OH-terminated a-MoO$_{3}$ (4.1 OH/nm²) as a model for molybdenum native oxide, reaction O-H* + Hf(NMe2)4 → O-Hf(NMe2)3* + HNMe2 (Hf(NMe2)4 = tetrakis(dimethylamido)hafnium) at a full inhibitor layer of aniline (bound by aniline + OH* → C6H6N* + H2O; 2.7 per nm²), less one molecule per cell,, 1.46 nm² supercell
functional: rev-vdW-DF2//r²SCAN+rVV10
remark: not checked against measurements; from a constrained structure, not a true saddle; one patch of a glass that a learned potential made; the true top may be higher
transition-state energy relative to the separated reactants: -1.13 eV
reaction barrier from the adsorbed state: 0.35 eV

pair of neutral H and Zn atoms in vacuum, lowest electronic state found, classical scattering, repulsive part of the potential, vs. center-of-mass energy
functional: scalar-relativistic r²SCAN
remark: not checked against measurements
transport cross section at 100 eV: 0.762 Å²
transport cross section at 300 eV: 0.349 Å²
transport cross section at 1000 eV: 0.127 Å²
transport cross section at 3000 eV: 0.0391 Å²

H$_{3}$O⁺-assisted cleavage of the Hf–N bond in Hf(OH)$_{3}$-NHHf(OH)$_{3}$ (a model cluster for the oxidized hafnium nitride surface) by HF in water, 3 extra explicit H2O, [preassociated etchant] = 1 M, via initial coordination of the entering group to the metal
functional: r²SCAN-D4/SMD//B3LYP-D4
remark: this method missed its lab check; no saddle was found, so a constrained structure stands in for it; includes the metal's uptake of water; the metal may hold too few waters; forms with a further bridge, which can be much lower, were left out
relative free energy of TS2 at 25 °C (Hf-N cleavage, separated reactants taken as zero): -170.5 kJ mol⁻¹

amorphous HfO$_{2}$ with 6.7 OH/nm², reaction O-[C4H12NSi]* + HfCl4 → O-HfCl3* + [C4H12NSi]Cl at a full inhibitor layer of bis(dimethylamino)dimethylsilane (bound by SiMe2(NMe2)2 + H* → SiC4H12N* + C2H7N; 1.7 per nm²), less one molecule per cell,, 1.19 nm² slab cell, gas phase at 10 Pa
functional: transition-state theory on optB88-vdW//r²SCAN+rVV10
remark: not checked against measurements; from a constrained structure, not a true saddle; one patch of a glass that a learned potential made; other bonds change too; with estimated vibrations
log10(k/s⁻¹) from the adsorbed state at 250 °C: -4.2

an isolated pair of neutral O and Hg atoms, lowest electronic state found, the interaction energy over the bare nuclei's repulsion
functional: scalar-relativistic r²SCAN
remark: not checked against measurements
screening function φ(1.1 Å): 0.00487
screening function φ(1.2 Å): 0.00310
screening function φ(1.3 Å): 0.00189
screening function φ(1.4 Å): 0.00108
screening function φ(1.5 Å): 0.000549
screening function φ(1.6 Å): 0.000227

reaction [Al(H$_{2}$O)$_{6}$]³⁺ + C$_{4}$H$_{5}$NO$_{4}$²⁻ ⇌ [Al(C$_{4}$H$_{5}$NO$_{4}$)(H$_{2}$O)$_{3}$]⁺ + 3 H$_{2}$O in aqueous solution, ligand, in any protonation state: L-aspartate
functional: ωB97M-V/SMD//B3LYP-D4 with no outer waters
remark: this method missed its lab check; the method's mean absolute error on like measurements is 8.1 log units
decadic logarithm of the complexation constant at 25 °C: 31.4
standard reaction free energy ΔG° at 25 °C: -179.2 kJ mol⁻¹

reaction SiH4* + F* → SiH3* + HF* on Mo/Si-terminated tetragonal MoSi2(110)
functional: rev-vdW-DF2
remark: not checked against measurements
ΔE of reaction with adsorbates at infinite separation: 0.96 eV

amorphous indium-zinc oxide (1:5 In:Zn), O atom (bonded to 4 Zn; 3.20 Å from the defect) at an O vacancy (charge +2; the missing O was bonded to 4 Zn; nearest metals Zn at 1.9 Å, Zn at 2.3 Å, Zn at 2.3 Å, Zn at 2.6 Å and Zn at 3.1 Å)
functional: DFT-r2SCAN
remark: not checked against measurements; a learned potential made the glass; without the cell's charged background, about 0.2 eV higher per unit of positive charge; with the core hole its sign may differ
initial-state oxygen 1s core-electron binding energy minus its mean value in the film without defects: 0.17 eV
O 1s binding energy shift in the initial-state approximation, relative to the same atom without the defect: 0.38 eV

the gas-phase dissociative ionization e⁻ + Mo(CO)3(CNMe) → Mo(CO)2(CNMe)⁺ + CO + 2 e⁻, CNMe: methyl isocyanide
functional: ωB97M-V//ωB97X-D3(BJ)
remark: not checked against measurements; far from the other functionals; a ground state's spin is unsure
0 K thermochemical threshold energy: 8.30 eV

amorphous Si$_{3}$N$_{4}$ surface with 4.3 NH$_{2}$ nm⁻² and 4.3 NH nm⁻², reaction N-H* + Ru(EtCp)2 → N-Ru(EtCp)* + EtCpH (Ru(EtCp)2 = bis(ethylcyclopentadienyl)ruthenium) at a full inhibitor layer of hexafluoroacetylacetone (enol) (bound by Hhfac + NH2* → C5HO2F6* + NH3; 1.7 per nm²), 1.16 nm² slab cell, gas phase at 10 Pa
functional: transition-state theory on rev-vdW-DF2//r²SCAN+rVV10
remark: not checked against measurements; its edge-sharing tetrahedra may be unusually reactive; one patch of a glass that a learned potential made; the slab has a lower form; with estimated vibrations
log10 of the site-normalised net rate (s⁻¹) at 150 °C, parallel reactions not considered: -35.9
log10 of the site-normalised net rate (s⁻¹) at 250 °C, parallel reactions not considered: -28.3
log10 of the site-normalised net rate (s⁻¹) at 350 °C, parallel reactions not considered: -23.2

dissociation step [Ni(C$_{2}$H$_{4}$NO$_{2}$)(H$_{2}$O)$_{4}$]⁺ = [Ni(C$_{2}$H$_{4}$NO$_{2}$)(OH)(H$_{2}$O)$_{3}$] + H⁺ (aqueous), ligand, in any protonation state: glycinate
functional: ωB97M-V/C-PCM//B3LYP-D4 with no outer waters and a literature proton hydration energy
remark: the same calculation in ωB97M-V/SMD missed its lab check
negative base-10 logarithm of the acid dissociation constant at 25 °C: 12.3

gas-phase reaction Mo(OiPr)5 → Mo(OiPr)4 + OiPr
functional: a collision-limit estimate on r²SCAN-D4//PBE0-D3(BJ)
remark: not checked against measurements; a ground state's spin is unsure
log₁₀ of the upper-bound high-pressure-limit rate coefficient in s⁻¹ at 200 °C: -14.5
log₁₀ of the upper-bound high-pressure-limit rate coefficient in s⁻¹ at 300 °C: -8.4
log₁₀ of the upper-bound high-pressure-limit rate coefficient in s⁻¹ at 400 °C: -4.0

wurtzite ZnO doped with La (4.17% of cation sites), charge-compensated by cation vacancies (2.08% of cation sites), fully relaxed, single Zn$_{45}$La$_{2}$O$_{48}$ SQS
functional: DFT-HSE06
remark: this method missed its lab check
theoretical band gap (counting any defect levels): 2.66 eV

amorphous SiO$_{2}$ after drying, with 1.4 free OH/nm² and exposed, strained Si centers, F atom (in C2F3O2; bonded to C; one of 3 alike) of reacted CF3COOH (split into C2F3O2 (on Si) and H (on O)), θ = 0.69 nm⁻²
functional: PBEsol ΔSCF on r²SCAN+rVV10 geometries
remark: its lab check passed, but had no case like this; one small patch, and a learned potential made the glass; the surface is metastable, as it has a lower form; other products may be lower
F 1s binding energy (referenced to the vacuum level of the adsorbate-free surface, calibrated to one measured line): 694.10 eV

unimolecular decomposition AlCl(SH)⁻ → Cl + Al(SH)⁻ in vacuum
functional: ωB97M-V//ωB97X-D3(BJ)
remark: not checked against measurements
ΔE$_{diss}$(0 K): 5.23 eV

CoAl (Pm-3m), free-standing 0.8 nm thick (110) film, 4 atomic layers, with 8.9 H atoms/nm² adsorbed in an ordered layer on the top face
functional: DFT-PBEsol
DOS(E$_{F}$) normalised by the number of atoms in the conductor: 0.686 states/(eV atom)